Computed values

CdSnO₃ (C2/m, no. 12), +2.4% biaxial strain in the (100) plane, other dimensions held
functional: DFT (PBEsol)
average distance from each atom to its closest neighbor: 2.070 Å
d_min(O–first shell): 2.013 Å
longest O bond length in the first coordination shell: 2.277 Å

Ba₂BiNbO₆ (P4/mmm, no. 123), on the lattice of Sr2BiNbO6
functional: DFT (PBE)
average distance from each atom to its closest neighbor: 2.244 Å
average of the 12 shortest interatomic distances from the Ba site: 3.021 Å

YGaScN₃ (Cm, no. 8), on the lattice of YGaAlN3
functional: DFT (PBEsol)
average distance from each atom to its closest neighbor: 1.966 Å
average of the 4 shortest interatomic distances from the Sc site: 2.000 Å

Pb2YBiO6 (P4/mmm), on the lattice of Pb2ScBiO6
functional: DFT (PBE)
average distance from each atom to its closest neighbor: 2.215 Å
average of the 6 shortest interatomic distances from the Y site: 2.123 Å

ordered Hf₀.₅Zr₀.₂₅Ti₀.₂₅O₂ (I-42m, no. 121), +1.6% uniaxial strain along [100], other dimensions held
functional: DFT (PBE)
average distance from each atom to its closest neighbor: 1.988 Å
d_min(Hf–first shell): 2.053 Å
longest Hf bond length in the first coordination shell: 2.063 Å

NaNO₃ (R32, no. 155), +2.25% shear strain between [1-100] and [0001]
functional: DFT (PBE)
average distance from each atom to its closest neighbor: 1.503 Å
d_min(O–first shell): 1.268 Å
longest O bond length in the first coordination shell: 1.268 Å

ordered Rb₀.₅K₀.₅CdF₃ (P4/mmm, no. 123), on the lattice of RbKHg2F6
functional: DFT (PBEsol)
average distance from each atom to its closest neighbor: 2.451 Å
average of the 6 shortest interatomic distances from the Cd site: 2.267 Å

SrZr₃O₆ (P4/mmm, no. 123), on the lattice of SrTi3O6
functional: DFT (PBEsol)
average distance from each atom to its closest neighbor: 2.062 Å
mean radius of the first coordination shell around the zirconium site: 2.255 Å

ordered Ba₀.₅Sr₀.₅Bi₂O₆ (P2/m, no. 10), on the lattice of BaSrSb4O12
functional: DFT (PBEsol)
average distance from each atom to its closest neighbor: 2.119 Å
average of the 6 shortest interatomic distances from the Bi site: 2.073 Å

ordered NiSe₀.₅Te₀.₅, 2D form, +2.4% uniaxial strain along a shortest lattice vector
functional: DFT (PBEsol)
average distance from each atom to its closest neighbor: 2.336 Å
distance between the outermost atomic planes: 3.398 Å
d_min(Se–first shell): 2.283 Å
longest Se bond length in the first coordination shell: 2.341 Å
transverse in-plane strain ε_trans: -0.940 %

ordered Sn₀.₅Ge₀.₅Sb₂Te₄, 2D form, +4% biaxial strain in its plane
functional: DFT (PBEsol)
average distance from each atom to its closest neighbor: 3.008 Å
distance between the outermost atomic planes: 10.46 Å
d_min(Ge–first shell): 3.010 Å
longest Ge bond length in the first coordination shell: 3.019 Å

ordered LiTa₀.₅Nb₀.₅O₃ (C2/m, no. 12), +2.4% uniaxial strain along [100], other dimensions held
functional: DFT (PBEsol)
average distance from each atom to its closest neighbor: 1.978 Å
d_min(Nb–first shell): 1.954 Å
longest Nb bond length in the first coordination shell: 2.044 Å

AlSiGeTaO₈ (I-4m2, no. 119), +1% biaxial strain in the (001) plane, other dimensions held
functional: DFT (r2SCAN)
average distance from each atom to its closest neighbor: 1.737 Å
d_min(Ge–first shell): 1.764 Å
longest Ge bond length in the first coordination shell: 1.764 Å

MoSSe, 2D form
functional: DFT (PBE)
average distance from each atom to its closest neighbor: 2.453 Å
distance between the outermost atomic planes: 3.373 Å
a: 3.250 Å
unit-cell parameter b: 5.622 Å
average of the 6 shortest interatomic distances from the Mo site: 2.477 Å

VOCl (Pmmn, no. 59), -2.4% biaxial strain in the (001) plane, other dimensions held
functional: r2SCAN+D3(BJ)
average distance from each atom to its closest neighbor: 2.073 Å
d_min(Cl–first shell): 2.349 Å
longest Cl bond length in the first coordination shell: 2.349 Å

Hf₃Si₃N₈ (R3, no. 146), +3.38% shear strain between [0001] and [1-100]
functional: DFT (PBEsol)
average distance from each atom to its closest neighbor: 1.803 Å
d_min(Hf–first shell): 1.962 Å
longest Hf bond length in the first coordination shell: 2.207 Å

ordered Hf₀.₂₅Zr₀.₂₅Ti₀.₅O₂ (Pm, no. 6), +1.6% biaxial strain in the (001) plane, other dimensions held
functional: DFT (PBE)
average distance from each atom to its closest neighbor: 1.918 Å
d_min(Hf–first shell): 1.983 Å
longest Hf bond length in the first coordination shell: 2.085 Å

ordered PbGeSeTe₀.₅S₀.₅ (Pm, no. 6), on the lattice of Sn2Ge2Se2TeS
functional: rVV10
average distance from each atom to its closest neighbor: 2.735 Å
mean radius of the first coordination shell around the lead site: 3.219 Å

TaSTe (F-43m, no. 216), on the lattice of ReSTe
functional: DFT (PBE)
average distance from each atom to its closest neighbor: 2.558 Å
average of the 3 shortest interatomic distances from the Ta site: 2.419 Å

InScGaAlO6 (R3), +1.5% uniaxial strain along [0001], other dimensions held
functional: DFT (PBEsol)
average distance from each atom to its closest neighbor: 1.962 Å
d_min(Ga–first shell): 1.965 Å
longest Ga bond length in the first coordination shell: 2.075 Å

Mg₂SiO₄ (Fd-3m, no. 227), -3% biaxial strain in the (001) plane, other dimensions held
functional: DFT (PBEsol)
average distance from each atom to its closest neighbor: 1.757 Å
d_min(Mg–first shell): 2.004 Å
longest Mg bond length in the first coordination shell: 2.050 Å

YHfCo11 (Imm2), +1.12% shear strain between [001] and [010]
functional: DFT (PBEsol)
average distance from each atom to its closest neighbor: 2.376 Å
d_min(Y–first shell): 2.744 Å
longest Y bond length in the first coordination shell: 3.234 Å

ordered Mg₀.₅Zn₀.₅S₀.₇₅Se₀.₂₅ (P3m1, no. 156), on the lattice of Cd2Zn2S3Se
functional: DFT (PBEsol)
average distance from each atom to its closest neighbor: 2.410 Å
average of the 4 shortest interatomic distances from the Mg site: 2.487 Å

TaWSe₄ (P-3m1, no. 164), +1% biaxial strain in the (0001) plane, other dimensions held
functional: r2SCAN+D3(BJ)
average distance from each atom to its closest neighbor: 2.569 Å
d_min(W–first shell): 2.553 Å
longest W bond length in the first coordination shell: 2.554 Å